Calculated properties

SnHgS (space group Cmcm), at 2 GPa
functional: MS-B86bl
DOS near E$_F$ (about ±0.2 eV): 0.113 states/eV per atom

Te2SeSO8 (space group Cm), +1% uniaxial strain along [010]
functional: TASK
calculated E$_{gap}$: 3.79 eV

In$_2$Au$_4$Ca (space group I4/mmm), -1% biaxial strain in the (100) plane
functional: M06-SX
calculated E$_{gap}$: 0.00 eV

Sn$_4$Ir$_2$Mn (space group R-3m)
functional: r2SCAN
remark: not the ground state; doubtful: it relaxed to a cell whose proportions differ from the given one's by over 8%
DOS near E$_F$ (about ±0.2 eV): 0.255 states/eV per atom
spin polarization P close to the Fermi level: -7.21 %
Hill shear modulus: 20.25 GPa
Young's modulus (Voigt–Reuss–Hill average): 56.97 GPa
elastic stiffness c11: 175.5 GPa
elastic stiffness c12: 124.3 GPa

VHf$_3$N (space group Pm-3m), on the lattice of Hf3TaN
functional: PBEsol
DOS near E$_F$ (about ±0.2 eV): 0.790 states/eV per atom
max. atomic spin moment m$_s$: 0.000 μ_B

SnCdCu$_2$SeTe$_3$ (space group Cm)
functional: r2SCAN
volume: 28.8 Å³/atom

BiCdBaF (space group P4/nmm), on the lattice of BaMgBiF
functional: revTPSS
calculated E$_{gap}$: 0.32 eV

Ga$_2$CuPS$_2$ (space group I-4m2)
functional: LDA
electron effective mass m*: 0.10 m₀